Formula; System; Functional; Remark; Share of the named motion in the band [%]
hydroxylated (101) face of α-cristobalite SiO₂ with 4.9 OH nm⁻² present as single silanols; "band of the antisymmetric N-C stretch of CH3 bonded to N (mixed with the rock of CH3 bonded to N; the higher in wavenumber of 2 such; one mode per cell) at the reacting site after the step O-H* + HfCp(NMe2)3 → O-Hf(C5H5)(NMe2)2* + HNMe2, simulation cell of 1.6 nm²"; r2SCAN+rVV10; the product may have lower forms; 74
Si(110) slab with H atoms on the remaining surface sites; "band of the bend of SiH bonded to three Si (mixed with the bend of SiH bonded to Ge and two Si; one mode per cell) beside the reacting site before the step SiH2Cl2(g) → SiHCl2* + H* (at two bonded surface atoms (bare Ge and bare Ge)), simulation cell of 1.3 nm²"; r2SCAN+rVV10; -; 75